| crystal | symmetry | system | functional | remark | result |
|---|---|---|---|---|---|
| Cu$_3$Si | P6$_3$/mmc, #194 | - | DFT-HSE06 | - | density of states within about 0.2 eV of the Fermi level 0.255 states/eV per atom; energy relative to the I4/mmm structure -11.87 meV/atom |
| LiSbAs$_2$ | I$\bar{4}$2d, #122 | - | DFT-PBEsol | - | volume 25.9 Å³ per atom |
| ZrVC | C2/m | - | PET-OMAD-S (machine-learned potential) | without LO-TO splitting | highest zone-center phonon frequency 676 cm⁻¹ |
| In2Ga3NAs4 | R3m | +3% biaxial strain in the (0001) plane | DFT (LDA) | - | volume 22.7 Å³ per atom |
| Sr$_2$ZnO$_3$ | Immm, #71 | - | DFT-r2SCAN | - | formation energy -2.45 eV per atom |
| CoAsO$_4$ | C2/m, #12 | at a pressure of 6 GPa | B1WC | - | calculated band gap 3.46 eV |
| LaPdMnGe$_2$ | I$\bar{4}$m2, #119 | +1% isotropic strain within the (110) plane | DFT-r2SCAN | - | density of states within about 0.2 eV of the Fermi level 0.312 states/eV per atom; spin polarisation near the Fermi level 11.52 %; largest spin moment on one atom 4.008 μB; energy relative to the unstrained cell 1.949 meV/atom; mean in-plane stress, positive in tension 1.615 GPa |
| Rb2AuCl | Cmcm | -2.4% uniaxial strain along [010] | DFT-HSE06 | without LO-TO splitting | highest zone-center phonon frequency 156 cm⁻¹ |
| Cu$_2$In | R3m, #160 | using the Ag$_2$In cell parameters | BEEF-vdW | - | density of states within about 0.2 eV of the Fermi level 0.401 states/eV per atom; Drude plasma energy (mean over directions) 7.813 eV; Drude plasma energy (in the basal plane) 8.140 eV; Drude plasma energy (along c) 7.113 eV; resistivity times mean free path, ρλ (mean over directions) 9.346 10⁻¹⁶ Ω m²; resistivity times mean free path, ρλ (in the basal plane) 8.536 10⁻¹⁶ Ω m² |
| MgAl$_2$Se$_4$ | I$\bar{4}$2m, #121 | +3% (001) biaxial strain, out-of-plane dimension fixed | DD-r2SCANH | - | calculated band gap 3.58 eV |
| Zn$_7$S$_4$Se$_3$ | R3m, #160 | - | DFT-PBEsol | - | static dielectric constant 9.5 |
| PdRhIn2 | Fm-3m | - | PET-OMat-S (machine-learned potential) | - | formation energy -0.42 eV per atom |